DFT results

Formula; System; Method; Remark; Result
glassy Hf2Si2O5N2; reaction Hf-O + NH3 → Hf-NH2 + H-O of one molecule with one Hf-O bond, attack on the Hf of an HfO6 unit at one 2.02 Å bond chosen for a low saddle point, leaving O shared by 2 Hf with a bridging angle of 104°; transition-state theory on r2SCAN+rVV10; "not checked against measurements; a learned potential made the glass; other bonds change too; the search is unsure in glasses with a metal; rough, as the saddle's unstable mode wasn't resolved; includes a lasting rearrangement of the glass; no tunnelling or back reaction"; "log10 of the rate per bond in s⁻¹ (in equilibrium with the gas at 1 bar, 400 °C) 5.6; log10 of the rate per bond in s⁻¹ (in equilibrium with the gas at 1 bar, 900 °C) 5.2"
glassy In2O3; reaction In-O + H2S → In-SH + H-O of one molecule with one In-O bond, one typical site with d(In–O) = 2.1 Å, CN(attacked In) = 5 O, CN(leaving O) = 4 In, ∠In–O–In = 99°, 106° and 126° to this bond; transition-state theory on r2SCAN+rVV10; "not checked against measurements; a learned potential made the glass; other bonds change too; the search is unsure in glasses with a metal; includes a lasting rearrangement of the glass; no tunnelling or back reaction"; "log10 of the rate per bond in s⁻¹ (in equilibrium with the gas at 1 bar, 400 °C) -25.2; log10 of the rate per bond in s⁻¹ (in equilibrium with the gas at 1 bar, 900 °C) -12.5"
glassy Y2Si2O7; reaction Si-O + NH3 → Si-NH2 + H-O of one molecule with one Si-O bond, at one 1.61 Å bond chosen for a low-energy saddle point, where the Si under attack has 4 O neighbours and the leaving O has 1 Si and 2 Y, its other bonds lying at 88° and 141° to this one; transition-state theory on r2SCAN+rVV10; "not checked against measurements; a learned potential made the glass; other bonds change too; the search is unsure in glasses with a metal; the highest of 2 saddles; the attacked bond doesn't fully break; no tunnelling or back reaction"; "log10 of the rate per bond in s⁻¹ (in equilibrium with the gas at 1 bar, 400 °C) 1.8; log10 of the rate per bond in s⁻¹ (in equilibrium with the gas at 1 bar, 900 °C) 3.3"
glassy MgSiO3; reaction Si-O + HBr → Si-Br + H-O of one molecule with one Si-O bond, at one 1.64 Å bond chosen for a low-energy saddle point, where the Si under attack has 4 O neighbours and the leaving O has 2 Si and 1 Mg, its other bonds lying at 124° and 130° to this one; transition-state theory on r2SCAN+rVV10; "not checked against measurements; a learned potential made the glass; other bonds change too; may be several orders of magnitude too high; the search is unsure in glasses with a metal; rough, as the saddle's unstable mode wasn't resolved; no tunnelling or back reaction"; log10 of the rate per bond in s⁻¹ (in equilibrium with the gas at 1 bar, 25 °C) -29.4
glassy LaAlO3; reaction Al-O + H2O → Al-OH + H-O of one molecule with one Al-O bond, at a single typical bond 1.73 Å long, where the attacked aluminum has 4 Al–O bonds and the leaving oxygen has 2 O–Al and 2 O–La bonds, the reacting one at 84°, 118° and 131° to the others; transition-state theory on r2SCAN+rVV10; "not checked against measurements; a learned potential made the glass; other bonds change too; the search is unsure in glasses with a metal; the attacked bond doesn't fully break; no tunnelling or back reaction"; "log10 of the rate per bond in s⁻¹ (in equilibrium with the gas at 1 bar, 400 °C) -3.4; log10 of the rate per bond in s⁻¹ (in equilibrium with the gas at 1 bar, 900 °C) 0.3"
glassy InGaZnO4; reaction Ga-O + NH3 → Ga-NH2 + H-O of one molecule with one Ga-O bond, one site selected for a low-lying product, d(Ga–O) = 1.85 Å, attacked Ga with 5 O neighbors, leaving O with 1 Ga and 2 In, ∠ at O = 97° and 150° from this bond; transition-state theory on r2SCAN+rVV10; "not checked against measurements; a learned potential made the glass; other bonds change too; may be several orders of magnitude too high; the search is unsure in glasses with a metal; the attacked bond doesn't fully break; includes a lasting rearrangement of the glass; no tunnelling or back reaction"; log10 of the rate per bond in s⁻¹ (in equilibrium with the gas at 1 bar, 25 °C) -15.8
glassy HfSiO4; reaction Hf-O + CH3OH → Hf-OCH3 + H-O of one molecule with one Hf-O bond, bond selected as typical, Hf–O distance 2.02 Å, first shell of 6 O for the attacked Hf and 3 Hf for the leaving O, Hf–O–Hf angles involving the bond 113°, 147°; transition-state theory on r2SCAN+rVV10; "not checked against measurements; a learned potential made the glass; other bonds change too; the search is unsure in glasses with a metal; the attacked bond doesn't fully break; no tunnelling or back reaction"; "log10 of the rate per bond in s⁻¹ (in equilibrium with the gas at 1 bar, 400 °C) -3.9; log10 of the rate per bond in s⁻¹ (in equilibrium with the gas at 1 bar, 900 °C) -0.9"
amorphous SrTiO3; reaction Ti-O + H2 → Ti-H + H-O of one molecule with one Ti-O bond, at one 1.84 Å bond picked for a low product, with the attacked Ti bonded to 5 O, and the leaving O to 1 Ti and 4 Sr at angles of 89°, 95°, 105° and 159° to the bond; transition-state theory on r2SCAN+rVV10; "not checked against measurements; a learned potential made the glass; other bonds change too; may be several orders of magnitude too high; the search is unsure in glasses with a metal; reducing the cations instead may be far more favourable; the attacked bond doesn't fully break; no tunnelling or back reaction"; log10 of the rate per bond in s⁻¹ (in equilibrium with the gas at 1 bar, 25 °C) -15.0